Simulation summary

When Ga for Si in plane 1 (site 1, with 2 Ge and 2 Si as neighbours) at a contact of amorphous Ti0.50(Si,Ge)0.50 on Si0.5Ge0.5, sample 13 is calculated with a tunnelling model on HSE06 + SOC, the log₁₀ of contact resistivity ρc in Ω-cm² is -8.94.
We ran HSE06 (VASP, on relaxed structures, hybrid on mesh: True) on the Si jump along O-Si⁴⁺-O around site 9 of Si(110)/SiO2 interface model B (Si-O-Si bond angles of 130° and 122°) and found that its formation energy referenced to the atom in crystalline Si is 3.95 eV.
When the O-segregated Σ5(210) boundary in Cu (interstitial position 3) is calculated with r²SCAN, the excess volume per unit grain boundary area is 0.681 Å and the specific resistance is 1.252 fΩ m².
When a-Ti0.33Si0.67/Si contact sample #4 with Si-site Sb in the film (site #13, neighbors 5 × Ti, 4 × Si) is calculated with a tunnelling model on HSE06 + SOC, the log₁₀ of contact resistivity ρc in Ω-cm² is -8.98.